DFT results

RhIrIn2 [Fm-3m, cubic]; r²SCAN; average Rh Bader charge -0.57 e; average Ir Bader charge -1.06 e; average In Bader charge 0.82 e